DFT results

[PBEsol] Ge7Si3 (Cm, monoclinic), neutral vacant Ge site (site 6 of 7), 30-atom simulation cell, Si-rich chemical potentials (remark: doubtful): ΔEf = 2.5 eV
[PBEsol] scandium aluminum nitride (ScAlN2) (P4/mmm, tetragonal), neutral vacant Sc site, 32-atom supercell, referenced to the pure elements: ΔEf = 9.3 eV
[PBEsol] WMoSTe3 (P3m1, trigonal), neutral vacant Te site (site 1 of 3), biaxially strained by +2.4% in the (0001) plane (ordered-cell indices), supercell of 24 atoms, chemical potentials of the pure elements (remark: doubtful: it includes the strain energy of another functional's geometry): ΔEf = 2.7 eV
[LDA] ferroelectric LiNbO3, neutral H in an interstitial position, 40-atom supercell, referenced to the pure elements (remark: doubtful: it includes the strain energy of another functional's geometry): ΔEf = 0.4 eV
[PET-OMAD-S (machine-learned potential)] LiRhAl2 intermetallic (Fm-3m, cubic), neutral Al antisite on the Rh site, 32-atom supercell, referenced to the pure elements: ΔEf = 2.1 eV
[MACE-MPA-0 (machine-learned potential)] lanthanum boride (LaB6) (Pm-3m, cubic), neutral vacant B site, 28-atom simulation cell, B-rich chemical potentials: ΔEf = 2.6 eV
[PET-OMat-S (machine-learned potential)] willemite-II Si3N4 (I-43d, cubic), neutral H in an interstitial position, 28-atom simulation cell, Si-rich chemical potentials: ΔEf = 1.0 eV
[LAK] calcium gallium oxide (CaGa4O7) (C2/c, monoclinic), neutral vacant Ga site (site 1 of 2), 24-atom supercell, referenced to the pure elements (remark: doubtful: it includes the strain energy of another functional's geometry): ΔEf = 10.2 eV